We ran LAK on r2SCAN geometries on an In atom (bonded to 5 O; 3.04 Å from the defect) at an O vacancy holding one H (charge +1; as H on metal; the missing O was bonded to 1 In, 1 Ga and 2 Zn; nearest metals Ga at 2.0 Å, Zn at 2.2 Å, Zn at 2.4 Å, In at 3.0 Å and Ga at 3.1 Å) in amorphous InGaZnO<sub>4</sub> (a-InGaZnO<sub>4</sub>) (remark: such values missed their lab check, which had only other elements; a learned potential made the glass) and found that its QCC C_Q for In-115 is -180 MHz.
We ran PBEsol ΔSCF on r2SCAN geometries on the V<sub>O</sub>-Sn<sub>Si</sub> complex in low quartz (silica) (charge +2, atom: O with 3 Si at 1.77 to 1.84 Å, 1.8 Å from the defect) (remark: such values missed their lab check; an unsure alignment) and found that its E<sub>B</sub>(O 1s) − E<sub>B</sub>(O 1s, perfect crystal) is 3.29 eV.